| compound | space group | theory | remark | result |
|---|---|---|---|---|
| Pd₅AuIn₄ | Immm | MACE-MPA-0 (machine-learned potential) | without LO-TO splitting | highest-frequency Γ mode without LO–TO splitting 180 cm⁻¹ |
| SrCaPd₂Ga₄Si₂ | C2 | rev-vdW-DF2 | - | mean density of states in a window of roughly ±0.2 eV centred on EF 0.299 states/eV per atom |
| Ru₄Al | I4/m | r²SCAN | - | mean density of states in a window of roughly ±0.2 eV centred on EF 1.197 states/eV per atom |
| Cr3Hf2Ta3C8 | P2/m | vdW-DF2 | - | calculated band gap 0.0 eV |